Relaxed structures from a DFT study of interstitial H at the Ga core of the Lomer edge dislocation in GaP (F-43m)

They can include metastable forms and reference structures, such as a clean host or a free molecule. Learned potentials proposed many of the starting structures, and made any amorphous part.

The defect in the dipole's cell (Ga280HP280, charge +3), relaxed in r2SCAN:
561
Lattice="19.1433 -19.3605 -1.9294 19.1434 19.3605 1.9258 0 0 15.4207" pbc="T T T"
Ga 19.153 -17.3 -0.003
P 17.355 -15.865 -0.002
P 21.167 -15.913 -0.002
Ga 19.649 -11.768 0
Ga 23.481 -11.79 0.004
Ga 15.904 -11.671 0
Ga 12.143 -11.509 -0.001
P 21.584 -10.382 0.001
P 25.473 -10.434 0.005
P 10.204 -10.256 0
P 14.073 -10.26 0
P 17.814 -10.334 0
Ga 8.288 -6.415 0
Ga 12.12 -6.42 0
Ga 15.883 -6.317 0.001
Ga 19.612 -6.234 0
Ga 23.46 -6.208 -0.001
Ga 27.384 -6.121 -0.001
Ga 31.319 -6.121 -0.003
P 10.206 -5.164 0.001
P 6.458 -5.018 -0.002
P 13.96 -5.031 0.003
P 17.674 -4.856 0.003
P 21.479 -4.831 0
P 25.361 -4.77 -0.002
P 33.341 -4.769 -0.003
P 29.352 -4.654 -0.002
Ga 8.992 -1.153 -0.014
Ga 11.422 -1.191 -0.017
Ga 15.201 -0.863 0.032
Ga 5.284 -0.789 0.004
Ga 1.44 -0.716 0.001
Ga 18.997 -0.731 0.002
Ga 22.857 -0.675 -0.001
Ga 35.854 -0.671 -0.003
Ga 26.794 -0.576 -0.002
Ga 31.912 -0.575 -0.003
P 13.095 0.429 0.078
P 18.776 -18.644 1.926
Ga 17.577 -14.507 1.925
Ga 21.388 -14.546 1.925
P 23.399 -13.195 1.926
P 19.536 -13.136 1.926
P 15.832 -12.993 1.926
Ga 10.203 -8.97 1.926
Ga 14.068 -8.973 1.927
Ga 17.827 -9 1.928
Ga 21.602 -8.998 1.929
Ga 25.481 -9.009 1.931
Ga 29.35 -9.021 1.925
P 8.271 -7.705 1.924
P 12.138 -7.708 1.924
P 15.946 -7.629 1.926
P 19.693 -7.595 1.928
P 23.529 -7.607 1.929
P 27.417 -7.558 1.926
Ga 10.204 -3.873 1.917
Ga 6.565 -3.702 1.916
Ga 13.848 -3.72 1.922
Ga 17.508 -3.512 1.935
Ga 21.309 -3.459 1.927
Ga 25.237 -3.373 1.926
Ga 33.47 -3.372 1.925
Ga 29.354 -3.222 1.925
P 8.451 -2.416 1.907
P 11.969 -2.427 1.918
P 4.899 -2.129 1.927
P 19.306 -2.074 1.931
P 23.159 -2.035 1.927
P 35.546 -2.032 1.925
P 27.16 -1.927 1.926
P 31.545 -1.926 1.925
Ga 7.826 1.854 1.914
Ga 12.576 1.879 1.928
Ga 3.86 2.019 1.925
Ga 16.559 2.014 1.927
Ga 20.406 2.058 1.926
Ga 24.182 2.118 1.926
Ga 34.518 2.119 1.924
Ga 27.7 2.576 1.925
Ga 30.998 2.576 1.925
P 10.201 2.994 1.918
P 5.968 3.344 1.928
P 14.447 3.34 1.935
P 18.388 3.446 1.927
P 22.2 3.496 1.926
P 25.759 3.774 1.925
P 32.939 3.774 1.925
P 29.349 4.123 1.925
Ga 12.139 7.432 1.925
Ga 8.243 7.462 1.944
Ga 16.064 7.568 1.93
Ga 19.902 7.595 1.928
Ga 23.648 7.692 1.926
Ga 27.408 7.852 1.926
P 10.201 8.892 1.927
P 14.061 8.907 1.924
P 17.964 8.975 1.927
P 21.738 9.029 1.926
P 25.479 9.102 1.926
Ga 19.952 13.137 1.926
Ga 23.678 13.055 1.925
Ga 16.099 13.152 1.926
P 18.08 14.532 1.926
P 21.89 14.519 1.926
P 15.535 -2.167 1.958
P 10.204 -5.161 3.843
P 6.457 -5.025 3.837
P 13.955 -5.037 3.842
Ga 8.993 -1.137 3.798
Ga 11.409 -1.139 3.8
Ga 5.293 -0.784 3.843
Ga 15.115 -0.785 3.847
P 7.404 0.529 3.844
P 12.999 0.53 3.844
Ga 10.204 4.489 3.841
Ga 19.159 -17.299 3.852
P 17.359 -15.865 3.853
P 21.178 -15.913 3.852
Ga 19.654 -11.771 3.853
Ga 23.492 -11.798 3.852
Ga 15.907 -11.673 3.853
Ga 12.143 -11.51 3.854
P 25.489 -10.45 3.852
P 21.592 -10.389 3.853
P 10.204 -10.256 3.853
P 14.074 -10.263 3.852
P 17.817 -10.337 3.854
Ga 8.289 -6.422 3.85
Ga 12.117 -6.427 3.851
Ga 15.884 -6.322 3.853
Ga 19.611 -6.234 3.856
Ga 23.458 -6.204 3.853
Ga 27.384 -6.12 3.853
Ga 31.32 -6.121 3.852
P 17.672 -4.858 3.859
P 21.476 -4.829 3.854
P 25.361 -4.769 3.853
P 33.341 -4.77 3.852
P 29.352 -4.654 3.852
Ga 1.446 -0.715 3.853
Ga 18.969 -0.719 3.852
Ga 22.845 -0.672 3.853
Ga 35.858 -0.67 3.851
Ga 26.789 -0.575 3.853
Ga 31.913 -0.574 3.852
P 3.502 0.673 3.854
P 16.908 0.669 3.855
P 20.78 0.715 3.854
P 24.662 0.787 3.854
P 34.038 0.788 3.852
P 28.23 1.297 3.852
P 30.469 1.297 3.853
Ga 6.145 4.734 3.852
Ga 14.262 4.738 3.858
Ga 18.166 4.816 3.854
Ga 21.977 4.855 3.853
Ga 25.658 5.093 3.853
Ga 33.039 5.093 3.852
Ga 29.348 5.367 3.852
P 8.24 5.985 3.85
P 12.166 5.982 3.851
P 16.153 6.165 3.855
P 20.018 6.226 3.854
P 23.721 6.369 3.853
P 27.416 6.573 3.853
P 31.28 6.573 3.852
Ga 14.067 10.342 3.854
Ga 17.953 10.365 3.855
Ga 21.729 10.367 3.853
Ga 25.484 10.391 3.853
P 16.022 11.747 3.853
P 23.609 11.739 3.85
P 12.139 11.801 3.854
P 19.862 11.77 3.853
Ga 18.255 15.905 3.854
Ga 22.069 15.873 3.853
P 20.258 17.295 3.854
P 8.462 -2.465 5.702
P 11.95 -2.467 5.703
Ga 7.869 1.873 5.736
Ga 12.525 1.877 5.737
P 18.773 -18.642 5.78
Ga 17.578 -14.507 5.78
Ga 21.39 -14.546 5.78
P 23.401 -13.197 5.779
P 19.537 -13.137 5.78
P 15.832 -12.993 5.781
Ga 10.202 -8.974 5.781
Ga 14.07 -8.978 5.779
Ga 17.826 -9.001 5.78
Ga 21.604 -9 5.778
Ga 25.482 -9.01 5.773
Ga 29.35 -9.021 5.778
P 8.268 -7.708 5.776
P 12.138 -7.713 5.776
P 15.944 -7.63 5.78
P 19.695 -7.599 5.779
P 23.529 -7.608 5.777
P 27.417 -7.559 5.779
Ga 10.204 -3.943 5.798
Ga 6.529 -3.743 5.769
Ga 13.879 -3.75 5.769
Ga 17.493 -3.5 5.777
Ga 21.302 -3.458 5.78
Ga 25.233 -3.372 5.78
Ga 33.47 -3.372 5.78
Ga 29.353 -3.222 5.78
P 4.901 -2.132 5.77
P 15.507 -2.136 5.769
P 19.294 -2.068 5.779
P 23.152 -2.033 5.78
P 35.548 -2.032 5.779
P 27.157 -1.926 5.78
P 31.545 -1.926 5.78
Ga 3.877 2.025 5.772
Ga 16.531 2.027 5.772
Ga 20.396 2.061 5.779
Ga 24.178 2.119 5.781
Ga 34.521 2.119 5.779
Ga 27.699 2.576 5.78
Ga 30.998 2.576 5.78
P 10.201 3.015 5.772
P 5.991 3.344 5.78
P 14.414 3.339 5.781
P 18.375 3.446 5.781
P 22.194 3.496 5.781
P 25.756 3.774 5.78
P 32.941 3.773 5.78
P 29.348 4.123 5.78
Ga 8.267 7.433 5.779
Ga 12.142 7.436 5.779
Ga 16.063 7.565 5.781
Ga 19.901 7.594 5.781
Ga 23.646 7.691 5.78
Ga 27.408 7.851 5.78
P 10.205 8.891 5.781
P 14.064 8.908 5.781
P 17.963 8.974 5.781
P 21.737 9.029 5.78
P 25.478 9.1 5.779
Ga 23.672 13.048 5.777
Ga 19.95 13.135 5.78
Ga 16.097 13.151 5.782
P 18.079 14.531 5.781
P 21.889 14.516 5.778
Ga 19.154 -17.3 7.71
P 17.356 -15.864 7.708
P 21.171 -15.913 7.707
Ga 19.65 -11.769 7.706
Ga 23.482 -11.792 7.701
Ga 15.905 -11.673 7.708
Ga 12.143 -11.51 7.708
P 21.585 -10.384 7.705
P 25.474 -10.435 7.699
P 10.203 -10.256 7.709
P 14.073 -10.262 7.708
P 17.814 -10.336 7.707
Ga 8.273 -6.442 7.71
Ga 12.133 -6.447 7.709
Ga 15.886 -6.323 7.708
Ga 19.613 -6.237 7.704
Ga 23.46 -6.209 7.705
Ga 27.383 -6.122 7.706
Ga 31.319 -6.122 7.707
P 10.205 -5.201 7.711
P 6.459 -5.022 7.712
P 13.954 -5.034 7.707
P 17.672 -4.858 7.699
P 21.477 -4.832 7.706
P 25.36 -4.77 7.707
P 33.341 -4.77 7.707
P 29.351 -4.654 7.707
Ga 8.418 -1.415 7.71
Ga 11.989 -1.424 7.713
Ga 5.224 -0.812 7.709
Ga 15.185 -0.815 7.704
Ga 1.435 -0.72 7.71
Ga 18.98 -0.725 7.708
Ga 22.847 -0.673 7.708
Ga 35.855 -0.671 7.707
Ga 26.79 -0.575 7.708
Ga 31.913 -0.574 7.707
P 7.398 0.591 7.707
P 12.999 0.59 7.71
P 3.487 0.688 7.708
P 16.923 0.684 7.705
P 20.783 0.717 7.708
P 24.663 0.788 7.708
P 34.037 0.788 7.706
P 28.23 1.298 7.707
P 30.469 1.297 7.708
Ga 10.204 4.489 7.705
Ga 6.149 4.734 7.707
Ga 14.258 4.738 7.7
Ga 18.164 4.816 7.707
Ga 21.976 4.855 7.708
Ga 25.657 5.093 7.707
Ga 33.039 5.092 7.707
Ga 29.348 5.366 7.707
P 8.242 5.985 7.71
P 12.164 5.982 7.709
P 16.151 6.163 7.708
P 20.016 6.225 7.708
P 23.721 6.369 7.707
P 27.415 6.573 7.707
P 31.28 6.573 7.707
Ga 14.067 10.341 7.709
Ga 17.953 10.364 7.708
Ga 21.729 10.367 7.707
Ga 25.481 10.387 7.705
P 16.022 11.747 7.709
P 23.61 11.741 7.707
P 12.138 11.801 7.709
P 19.862 11.769 7.708
Ga 18.255 15.904 7.708
Ga 22.063 15.865 7.705
P 20.26 17.296 7.707
P 18.767 -18.646 9.635
Ga 17.569 -14.506 9.636
Ga 21.371 -14.545 9.635
P 23.375 -13.182 9.63
P 19.525 -13.131 9.634
P 15.827 -12.991 9.636
Ga 10.203 -8.975 9.637
Ga 14.072 -8.979 9.638
Ga 17.828 -9.002 9.635
Ga 21.602 -8.999 9.633
Ga 25.481 -9.011 9.633
Ga 29.347 -9.02 9.634
P 8.267 -7.711 9.642
P 12.141 -7.714 9.641
P 15.947 -7.63 9.635
P 19.693 -7.596 9.634
P 23.529 -7.609 9.634
P 27.416 -7.558 9.635
Ga 10.204 -3.943 9.624
Ga 13.882 -3.759 9.649
Ga 17.518 -3.524 9.629
Ga 21.312 -3.463 9.634
Ga 25.237 -3.374 9.634
Ga 33.469 -3.373 9.635
Ga 29.353 -3.223 9.635
P 15.538 -2.173 9.615
P 4.897 -2.135 9.646
P 19.307 -2.076 9.632
P 23.158 -2.035 9.634
P 35.547 -2.033 9.634
P 27.159 -1.927 9.635
P 31.545 -1.927 9.634
Ga 3.865 2.022 9.646
Ga 16.553 2.016 9.641
Ga 20.405 2.058 9.637
Ga 24.182 2.118 9.636
Ga 34.519 2.119 9.634
Ga 27.7 2.576 9.635
Ga 30.998 2.576 9.635
P 5.978 3.345 9.635
P 14.436 3.34 9.628
P 18.384 3.446 9.635
P 22.199 3.496 9.636
P 25.758 3.775 9.635
P 32.94 3.774 9.635
P 29.349 4.123 9.635
Ga 12.138 7.432 9.638
Ga 8.244 7.462 9.62
Ga 16.063 7.567 9.633
Ga 19.902 7.595 9.634
Ga 23.646 7.691 9.634
Ga 27.407 7.851 9.635
P 10.201 8.892 9.637
P 14.06 8.906 9.638
P 17.963 8.975 9.635
P 21.738 9.029 9.634
P 25.478 9.101 9.635
Ga 23.67 13.047 9.637
Ga 19.949 13.133 9.636
Ga 16.098 13.151 9.636
P 18.08 14.531 9.636
P 21.889 14.517 9.635
Ga 6.534 -3.738 9.653
P 8.469 -2.454 9.724
P 11.955 -2.472 9.722
Ga 7.848 1.867 9.681
Ga 12.555 1.892 9.671
P 10.198 3.011 9.653
Ga 15.21 -0.865 11.543
P 13.103 0.437 11.498
Ga 10.123 4.562 11.505
Ga 14.268 4.739 11.533
P 8.189 6.03 11.546
Ga 19.13 -17.301 11.564
P 17.339 -15.863 11.564
P 21.124 -15.906 11.563
Ga 19.648 -11.769 11.564
Ga 23.48 -11.793 11.563
Ga 15.905 -11.672 11.565
Ga 12.142 -11.509 11.565
P 21.584 -10.383 11.563
P 25.475 -10.439 11.563
P 10.203 -10.255 11.566
P 14.073 -10.262 11.566
P 17.813 -10.334 11.564
Ga 8.288 -6.427 11.568
Ga 12.121 -6.431 11.568
Ga 15.891 -6.327 11.565
Ga 19.614 -6.237 11.563
Ga 23.461 -6.209 11.563
Ga 27.383 -6.121 11.563
Ga 31.319 -6.121 11.563
P 10.206 -5.169 11.574
P 6.457 -5.028 11.579
P 13.962 -5.043 11.576
P 17.676 -4.859 11.564
P 21.48 -4.832 11.563
P 25.361 -4.77 11.563
P 33.341 -4.77 11.562
P 29.351 -4.654 11.563
Ga 11.421 -1.155 11.638
Ga 8.995 -1.119 11.63
Ga 5.276 -0.792 11.573
Ga 1.437 -0.718 11.566
Ga 19 -0.733 11.562
Ga 22.858 -0.676 11.563
Ga 35.853 -0.671 11.562
Ga 26.794 -0.576 11.562
Ga 31.912 -0.575 11.562
P 7.374 0.524 11.572
P 3.486 0.67 11.565
P 16.948 0.653 11.554
P 20.801 0.711 11.561
P 24.671 0.786 11.563
P 34.034 0.787 11.561
P 28.232 1.297 11.562
P 30.47 1.297 11.562
Ga 6.105 4.742 11.556
Ga 18.173 4.817 11.559
Ga 21.981 4.855 11.563
Ga 25.659 5.094 11.563
Ga 33.035 5.093 11.562
Ga 29.347 5.367 11.563
P 12.151 5.971 11.574
P 16.155 6.169 11.562
P 20.021 6.229 11.562
P 23.723 6.371 11.562
P 27.415 6.574 11.563
P 31.279 6.574 11.562
Ga 14.066 10.343 11.564
Ga 17.951 10.363 11.564
Ga 21.727 10.365 11.563
Ga 25.48 10.385 11.565
P 16.021 11.747 11.564
P 23.608 11.738 11.564
P 12.137 11.801 11.564
P 19.861 11.769 11.564
Ga 18.254 15.903 11.564
Ga 22.061 15.862 11.566
P 20.258 17.294 11.564
P 18.767 -18.646 13.492
Ga 17.569 -14.506 13.492
Ga 21.37 -14.545 13.493
P 23.374 -13.181 13.496
P 19.525 -13.131 13.493
P 15.827 -12.991 13.493
Ga 10.203 -8.97 13.494
Ga 14.069 -8.973 13.493
Ga 17.827 -9 13.493
Ga 21.602 -8.999 13.492
Ga 25.481 -9.01 13.493
Ga 29.347 -9.019 13.492
P 8.27 -7.706 13.496
P 12.139 -7.709 13.496
P 15.947 -7.628 13.495
P 19.693 -7.596 13.493
P 23.529 -7.608 13.492
P 27.416 -7.558 13.491
Ga 10.205 -3.885 13.499
Ga 6.562 -3.704 13.498
Ga 13.864 -3.73 13.498
Ga 17.512 -3.513 13.494
Ga 21.313 -3.462 13.492
Ga 25.238 -3.374 13.491
Ga 33.47 -3.372 13.49
Ga 29.354 -3.222 13.49
P 8.454 -2.425 13.499
P 11.979 -2.449 13.502
P 15.539 -2.163 13.495
P 4.899 -2.129 13.496
P 19.311 -2.076 13.492
P 23.161 -2.036 13.491
P 35.546 -2.032 13.49
P 27.161 -1.927 13.491
P 31.545 -1.926 13.49
Ga 13.309 1.527 13.506
Ga 7.625 1.871 13.505
Ga 3.797 2.022 13.496
Ga 16.678 1.992 13.495
Ga 20.443 2.053 13.492
Ga 24.195 2.117 13.491
Ga 34.509 2.118 13.49
H 10.754 2.251 13.493
Ga 27.704 2.576 13.49
Ga 30.997 2.576 13.49
P 9.719 3.232 13.496
P 5.845 3.377 13.493
P 14.601 3.394 13.493
P 18.45 3.46 13.492
P 22.222 3.5 13.491
P 25.766 3.776 13.491
P 32.935 3.775 13.49
P 29.35 4.124 13.49
Ga 12.135 7.437 13.495
Ga 8.249 7.457 13.495
Ga 16.059 7.567 13.492
Ga 19.901 7.594 13.492
Ga 23.646 7.69 13.491
Ga 27.408 7.851 13.491
P 10.2 8.894 13.493
P 14.059 8.907 13.492
P 17.962 8.973 13.492
P 21.737 9.028 13.491
P 25.477 9.1 13.493
Ga 23.671 13.047 13.493
Ga 19.949 13.134 13.492
Ga 16.098 13.152 13.492
P 18.079 14.532 13.492
P 21.888 14.516 13.495
P 7.382 0.517 15.423
P 3.487 0.668 15.423
P 16.947 0.652 15.431
P 20.8 0.711 15.422
P 24.672 0.786 15.42
P 34.033 0.787 15.418
P 28.232 1.297 15.418
P 30.47 1.297 15.418
Ga 6.103 4.742 15.433
Ga 18.173 4.817 15.426
Ga 21.981 4.855 15.42
Ga 25.659 5.094 15.419
Ga 33.035 5.093 15.418
Ga 29.347 5.367 15.418
P 8.19 6.026 15.441
P 12.152 5.969 15.413
P 16.156 6.17 15.422
P 20.021 6.229 15.421
P 23.723 6.371 15.42
P 27.416 6.574 15.419
P 31.279 6.574 15.418
Ga 14.067 10.344 15.42
Ga 17.952 10.364 15.42
Ga 21.728 10.366 15.419
Ga 25.483 10.391 15.419
P 16.022 11.748 15.419
P 23.609 11.739 15.421
P 12.137 11.801 15.42
P 19.861 11.769 15.42
Ga 18.255 15.906 15.419
Ga 22.069 15.873 15.421
P 20.257 17.295 15.419
Ga 10.125 4.552 15.496
Ga 14.27 4.739 15.455
